DFT results

crystal  functional  remark  reaction energy for separately adsorbed reactants and products [eV]
Al(CH3CH(CH2)CH3)3* + RhCl3* → Al(CH3CH(CH2)CH3)3Cl* + RhCl2* on the Al/Rh-terminated RhAl(110) surface  optB88-vdW//rev-vdW-DF2  this method puts whole depositions too far uphill  -0.67
reaction Rh(EtCp)(CO)2* → Rh(EtCp)(CO)* + CO* on Rh(111)  rev-vdW-DF2  this method puts whole depositions too far uphill  -0.55